Computed values

When Ga7AlO12 (space group P-1) is calculated with DFT-r2SCAN, the bulk/shear modulus ratio is 2.21, the longitudinal wave velocity is 7.23 km/s, the transverse sound velocity is 3.84 km/s, the Debye sound velocity v$_D$ is 4.29 km/s, the Debye temperature θ$_D$ is 586 K and the minimum lattice thermal conductivity κ$_{min}$ is 1.7 W/mK.

When La$_2$ScY (space group No. 12) is calculated with DFT-r2SCAN (remark: metallic, and in good metals electrons carry most of the heat), the bulk/shear modulus ratio is 1.56, the longitudinal wave velocity is 3.40 km/s, the transverse sound velocity is 2.00 km/s, the Debye sound velocity v$_D$ is 2.22 km/s, the Debye temperature θ$_D$ is 207 K and the minimum lattice thermal conductivity κ$_{min}$ is 0.41 W/mK.